{"compound": "CdAl4Sb4Te", "space_group": "#160", "method": "PET-OMAD-S (machine-learned potential)", "G_VRH [GPa]": 26.20, "VRH-averaged elastic modulus E [GPa]": 66.84, "second-order elastic constant C11 [GPa]": 89.07, "second-order elastic constant C12 [GPa]": 31.41, "second-order elastic constant C13 [GPa]": 27.66, "second-order elastic constant C33 [GPa]": 94.85}
{"compound": "Pb3Sn3S4Se2", "space_group": "P3m1", "system": "-1% uniaxial strain along [11-20]", "method": "DFT-HSE06", "remark": "doubtful: the cells may differ in a second way, such as a distortion that only some of them made, so their differences needn't come from the stated change", "volume [Å3/atom]": 26.7}
{"compound": "SrLi2Pd intermetallic", "space_group": "#63", "method": "DFT-PBEsol", "volume [Å3/atom]": 22.8}
{"compound": "NbSn4S8Se2", "space_group": "#156", "system": "+3% shear, axes [11-20] and [0001]", "method": "rev-vdW-DF2", "average DOS within approximately ±0.4 eV of the Fermi level [states/eV per atom]": 0.181, "strain energy [meV per atom]": 0.726, "τ [GPa]": 0.334}
{"compound": "W3VS7Te", "space_group": "#156", "system": "spin polarization neglected", "method": "DFT-PBEsol", "remark": "doubtful: it includes the strain energy of another functional's geometry", "total energy referenced to the ferromagnetically initialised calculation [meV per V atom]": 38.07}
{"compound": "EuMg5 intermetallic", "space_group": "#191", "method": "HSE12s", "remark": "without LO-TO splitting", "highest phonon wavenumber at q = 0 (without LO–TO splitting) [cm-1]": 280}
{"compound": "iron nickel rhodium germanide Fe2NiRhGe8", "space_group": "#71", "method": "DFT-HSE06", "computed energy band gap [eV]": 0.00}
{"compound": "C4H5N3O5", "space_group": "#2", "system": "biaxially strained by -3.6% in the (001) plane", "method": "rVV10", "remark": "doubtful", "electron effective mass m* [m₀]": 5.46}